{"compound": "tetragonal KBi2TaO6", "space_group": "P4mm", "method": "PBE", "mh* (harmonic average over directions) [m0]": 1.255}
{"compound": "monoclinic SnGeSi2O8", "space_group": "C2", "method": "PBEsol", "mh* (harmonic average over directions) [m0]": 3.362}
{"compound": "InS", "space_group": "Pnnm", "system": "+3.6% biaxial strain in the (100) plane, other dimensions held", "method": "PBE", "mh* (harmonic average over directions) [m0]": 0.796, "E_strain [meV/atom]": 15.06, "average in-plane stress (tensile positive) [GPa]": 2.405}
{"compound": "orthorhombic SrCa3Zn2N4", "space_group": "Amm2", "system": "+1.5% isotropic strain within the (001) plane", "method": "PBEsol", "mh* (harmonic average over directions) [m0]": 0.761, "E_strain [meV/atom]": 3.379, "average in-plane stress (tensile positive) [GPa]": 2.247}
{"compound": "rhombohedral YAlN2", "space_group": "R-3m", "method": "LDA", "mh* (harmonic average over directions) [m0]": 0.461}
{"compound": "β-trisilicon tetranitride", "system": "+1.5% uniaxial deformation along [0001]", "method": "PBEsol", "mh* (harmonic average over directions) [m0]": 0.980, "E_strain [meV/atom]": 3.424, "uniaxial stress σ (positive in tension) [GPa]": 7.082}
{"compound": "rhombohedral Zn2SnGeO6", "space_group": "R3", "method": "PBEsol", "remark": "doubtful", "mh* (harmonic average over directions) [m0]": 2.345}
{"compound": "cubic calcium metastannate", "method": "PBEsol", "remark": "doubtful", "mh* (harmonic average over directions) [m0]": 0.997}